Rb2CsNbO4 (I-42m); evGW0@r2SCAN; calculated band gap 5.47 eV
Fe2TeSe6 (P42/mnm); HSEsol; calculated band gap 0.00 eV
C3S8 (P-1), pressurized to 6 GPa; HISS; calculated band gap 1.94 eV
BClBrI (P21/m), biaxial ε∥ = -1%, (010) plane; MGGAC; calculated band gap 4.33 eV
Mg2AsN3 (Cmc21), +1.12% [100]/[001] shear strain; HSE06; calculated band gap 4.15 eV
intermetallic NiAuCu3In (P-6m2); TM; calculated band gap 0.00 eV
La2SbTe (Cmme); HSE06; calculated band gap 0.00 eV
intermetallic Nb2Ti3Cu4 (P-3m1); rSCAN; calculated band gap 0.00 eV
beta-acetonitrile (C2H3N), pressurized to 3 GPa; HSE06+D3; calculated band gap 7.56 eV
Hf3Si2GeN8 (Cm), pressurized to 10 GPa; evGW0@r2SCAN; calculated band gap 1.61 eV
C18H10Cl2N2O4 (P21/c), pressurized to 2 GPa; r2SCAN+rVV10 (remark: doubtful: a label or description may not fit the structure that was computed); calculated band gap 0.00 eV
C4H5N3O2 (P1), pressurized to 4 GPa; HSE06+D3; calculated band gap 2.89 eV
barium lanthanum oxide (BaLa5O8) (I-4); LDA; calculated band gap 0.00 eV
strontium aluminum niobium oxide (Sr2AlNbO6) (Fm-3m), +2.4% uniaxial deformation along [111]; DD-RSH-CAM; calculated band gap 5.83 eV
intermetallic VNbCo6 (P-6m2); HSE06; calculated band gap 0.00 eV
intermetallic HfIrNi (Cmcm); HSE06; calculated band gap 0.00 eV